Formula; Space group; Case; Method; Remark; Result
As₂SSe₂; C2/m, #12; under an applied pressure of 0.5 GPa; r²SCAN+D4; -; computed direct band gap 0.931 eV
ZrPt₂S₄Se₂; P3m1, #156; -; PBEsol0; -; "computed direct band gap 2.183 eV; median optical excitation energy 4.060 eV"
C₆N₄; Pm3̄m, #221; -; r²SCAN+D4; -; computed direct band gap 3.533 eV
MgGaF₅; C2/c, #15; -; DFT-HSE06; -; "computed direct band gap 7.775 eV; hole effective mass m_h* harmonically averaged over directions 3.631 m_0"
Ag4Y3SbO4S4; I4mm; on the lattice of Ag4Bi3SbO4S4; DFT-r2SCAN; -; computed direct band gap 1.889 eV
C₂H₇ClN₄O₅; P2₁/c, #14; under an applied pressure of 6 GPa; TASK; -; computed direct band gap 5.914 eV
CF₄; C2/c, #15; -; DFT (LDA); -; computed direct band gap 10.60 eV
Ca₆SO₂Cl₆; P3̄1m, #162; -; rVV10; -; computed direct band gap 3.933 eV
Ge₆Se₅Te; C2/m, #12; uniaxially strained by +0.5% along [010]; DFT-r2SCAN; doubtful: the gap is so narrow that the bands may be crossed or inverted; computed direct band gap 0.126 eV
C₁₂H₂₈NiP₂Se₄; P2₁/c, #14; -; optB88-vdW; -; computed direct band gap 0.978 eV
CsGeSbCl6; P312; on the lattice of CsGeSbBr6; DFT-HSE06; -; computed direct band gap 3.574 eV
C₄H₈N₁₀O₈; P1̄, #2; under an applied pressure of 4.5 GPa; HSE06+D3(BJ); -; "computed direct band gap 3.730 eV; hole effective mass m_h* harmonically averaged over directions 3.233 m_0"